Calculated properties

crystal, symmetry, case, experiment, method, result
KPdF3, Pm-3m, -, "KPdF3 (orthorhombic, GdFeO3 type, Pnma): density 4.4 g/cm³ (calculated from X-ray cell)", r²SCAN, elastic shear modulus 26.4 GPa; elastic modulus 71.0 GPa; Poisson's ratio ν 0.34; crystallographic density Dx 4.34 g/cc; inverse volume compressibility 75.6 GPa; universal elastic anisotropy index 3.6
Gd2Ir2Cu, Immm, -, -, r²SCAN, bandgap calculated with spin–orbit coupling (SOC) 0.00 eV
CaAu6Al4, "P-6m2, No. 187", -, -, r²SCAN, number of electrons in occupied 5d states per Au atom 9.6; centre of gravity of the occupied Au 5d states with respect to the Fermi energy -5.40 eV; number of electrons in occupied 3p states per Al atom 2.5; centre of gravity of the occupied Al 3p states with respect to the Fermi energy -4.06 eV
Sc3CuO, "P4/mbm, No. 127", -, -, r²SCAN, elastic shear modulus 68.7 GPa; elastic modulus 171 GPa; Poisson's ratio ν 0.24; crystallographic density Dx 4.44 g/cc; inverse volume compressibility 112 GPa; universal elastic anisotropy index 0.03
Ba2IrS, "P2_1/m, No. 11", -, -, r2SCAN+rVV10, reflectivity at 450 nm 32 %; reflectivity at 550 nm 32 %; reflectivity at 633 nm 33 %; reflectivity at 650 nm 33 %
YRu2Zn2B, "P4/mmm, No. 123", Ru-99 Mossbauer data, -, r²SCAN, δ(Ru) relative to metallic Ru -0.32 mm/s; Ru quadrupole coupling constant 0.93 mm/s; principal EFG component Vzz at the Ru site 12.0 ×10²¹ V/m²; η of the EFG at Ru 0.46
C2H10Cl2N2Pt, P4/mnc, -, -, r2SCAN+rVV10, E_coh (SOC) 3.71 eV per atom
Gd3(SeO3)4F, P63mc, -, -, r²SCAN, elastic shear modulus 30.7 GPa; elastic modulus 77.1 GPa; Poisson's ratio ν 0.26; crystallographic density Dx 5.06 g/cc; inverse volume compressibility 53.0 GPa; universal elastic anisotropy index 0.02